First-principles data

DFT-PBEsol gives ordered InP0.5Sb0.5 (space group No. 166) an electronic density of states at the Fermi level N(E_F) of 0.504 states/eV per atom, a shear modulus (VRH average) of 23.78 GPa, a VRH Young's modulus of 63.69 GPa, an elastic tensor component C11 of 98.18 GPa, an elastic tensor component C12 of 51.06 GPa and an elastic tensor component C13 of 49.33 GPa.

DFT (LDA) predicts that ordered W0.5Mo0.5N (space group No. 194) (+1% axial strain in the [1-100] direction) (remark: doubtful) has an E_strain of 1.512 meV/atom.